{"compound": "CaRhAl", "space_group": "Pbcm", "method": "r2SCAN meta-GGA", "σ_abs/V for a small spherical nanoparticle in water at λ = 400–700 nm [μm²/μm³]": 21, "σ_abs/V for a small spherical nanoparticle in water at λ = 700–1350 nm [μm²/μm³]": 5.6}
{"compound": "Y₂ScHf₃N₆", "space_group": "C2/m", "method": "r2SCAN meta-GGA", "σ_abs/V for a small spherical nanoparticle in water at λ = 400–700 nm [μm²/μm³]": 45, "σ_abs/V for a small spherical nanoparticle in water at λ = 700–1350 nm [μm²/μm³]": 2.7}
{"compound": "Ag₂ZnSnTe₃S", "space_group": "Cm", "method": "r2SCAN+rVV10", "σ_abs/V for a small spherical nanoparticle in water at λ = 400–700 nm [μm²/μm³]": 6.4, "σ_abs/V for a small spherical nanoparticle in water at λ = 700–1350 nm [μm²/μm³]": 2.9}
{"compound": "Nb4CP2", "space_group": "P-62m", "method": "r2SCAN meta-GGA", "σ_abs/V for a small spherical nanoparticle in water at λ = 400–700 nm [μm²/μm³]": 12, "σ_abs/V for a small spherical nanoparticle in water at λ = 700–1350 nm [μm²/μm³]": 4.7}
{"compound": "MgZn4Ga", "space_group": "F-43m", "method": "r2SCAN meta-GGA", "σ_abs/V for a small spherical nanoparticle in water at λ = 400–700 nm [μm²/μm³]": 4.6, "σ_abs/V for a small spherical nanoparticle in water at λ = 700–1350 nm [μm²/μm³]": 1.1}
{"compound": "PdAg₄Au₅", "space_group": "P4/mmm", "method": "r2SCAN meta-GGA", "σ_abs/V for a small spherical nanoparticle in water at λ = 400–700 nm [μm²/μm³]": 31, "σ_abs/V for a small spherical nanoparticle in water at λ = 700–1350 nm [μm²/μm³]": 2.3}
{"compound": "SrLaSn₂", "space_group": "P4/mmm", "method": "r2SCAN meta-GGA", "σ_abs/V for a small spherical nanoparticle in water at λ = 400–700 nm [μm²/μm³]": 16, "σ_abs/V for a small spherical nanoparticle in water at λ = 700–1350 nm [μm²/μm³]": 6.0}
{"compound": "Co₂Sc₃B₂N₃", "space_group": "I4/mmm", "method": "r2SCAN meta-GGA", "σ_abs/V for a small spherical nanoparticle in water at λ = 400–700 nm [μm²/μm³]": 15, "σ_abs/V for a small spherical nanoparticle in water at λ = 700–1350 nm [μm²/μm³]": 6.9}
{"compound": "Y₃Cu₂Al₇", "space_group": "R-3m", "method": "r2SCAN meta-GGA", "σ_abs/V for a small spherical nanoparticle in water at λ = 400–700 nm [μm²/μm³]": 11, "σ_abs/V for a small spherical nanoparticle in water at λ = 700–1350 nm [μm²/μm³]": 4.0}
{"compound": "YZn2In2", "space_group": "I4/mmm", "method": "r2SCAN meta-GGA", "σ_abs/V for a small spherical nanoparticle in water at λ = 400–700 nm [μm²/μm³]": 10, "σ_abs/V for a small spherical nanoparticle in water at λ = 700–1350 nm [μm²/μm³]": 4.3}
{"compound": "CoRhIr₂", "space_group": "I4/mmm", "method": "r2SCAN meta-GGA", "σ_abs/V for a small spherical nanoparticle in water at λ = 400–700 nm [μm²/μm³]": 6.7, "σ_abs/V for a small spherical nanoparticle in water at λ = 700–1350 nm [μm²/μm³]": 2.1}
{"compound": "MgAg₂Ga₅", "space_group": "Pbam", "method": "r2SCAN meta-GGA", "σ_abs/V for a small spherical nanoparticle in water at λ = 400–700 nm [μm²/μm³]": 6.9, "σ_abs/V for a small spherical nanoparticle in water at λ = 700–1350 nm [μm²/μm³]": 1.8}